Calculated properties

formula & space group & system & functional & remark & average DOS within approximately ±0.4 eV of the Fermi level [states/eV per atom] \\
\hline
ordered MoReS$_{2.5}$Se$_{1.5}$ & Pm, monoclinic & uniaxial strain ε = +1.6% along [010] & PBE+D3(BJ) & doubtful & 0.457 \\